DFT results

Q: What does r2SCAN give for Cr1 Ga2 In1 S6 in No. 15?
A: The theoretical direct-gap volume deformation potential aV is -1.79 eV, the logarithmic volume derivative of the magnetic moment is 0.38 and the hydrostatic bulk modulus is 76.9 GPa.

Q: What does r2SCAN give for antimony sulfate (Sb₂(SO₄)₃) in No. 148?
A: The theoretical direct-gap volume deformation potential aV is 1.90 eV and the hydrostatic bulk modulus is 11.7 GPa.